Calculated properties

When an O atom (bonded to 1 In, 1 Ga and 2 Zn; to 1 In and 3 Zn without the defect; 3.42 Å from the defect) at interstitial H (charge -1; as a hydroxyl; nearest metals Zn at 2.5 Å, Zn at 2.6 Å, Ga at 2.7 Å, Zn at 2.8 Å and Ga at 3.2 Å) in amorphous phase of InGaZnO$_4$ (3 K/ps quench) is calculated with LAK on r2SCAN geometries (remark: such values missed their lab check; a learned potential made the glass; metals trap two of the electrons, and in HSE06 such forms are almost never as stable as charge +1; includes a lasting rearrangement of the glass), the ¹⁷O quadrupole coupling constant (C_Q) is -2.18 MHz.